Task: estimate the DFT (r2SCAN) result for a Si-on-C antisite neighboring a Sc-on-Si substitution (Si_C–Sc_Si) in 4H-SiC (4H phase, q = +1, Si and C lattice sites with 4 Si–C distances of 1.88–1.89 Å and 4 C–Si distances of 1.88–1.90 Å, respectively) (remark: such values missed their lab check; the frozen core may make Si's shifts 10 to 20% too large).
Answer: Si 2p EB(defective) − EB(pristine) in the initial-state picture for an atom 1.3 Å from the defect centre 0.10 eV, Si 2p binding energy shift from the defect-free crystal in the initial-state approximation, for one atom 2.3 Å from the defect centre (lower value of 2 site types at this distance) 0.38 eV, initial-state chemical shift of the silicon 2p binding energy, referenced to the perfect lattice, for the atom with the higher value of 2 distinct kinds lying 2.3 Å from the centre of the defect 0.55 eV, Si 2p EB(defective) − EB(pristine) in the initial-state picture for an atom 2.4 Å from the defect centre 0.42 eV, Si 2p binding energy shift from the defect-free crystal in the initial-state approximation, for one atom 3.9 Å from the defect centre (lower value of 2 site types at this distance) 0.65 eV and initial-state chemical shift of the silicon 2p binding energy, referenced to the perfect lattice, for the atom with the higher value of 2 distinct kinds lying 3.9 Å from the centre of the defect 0.79 eV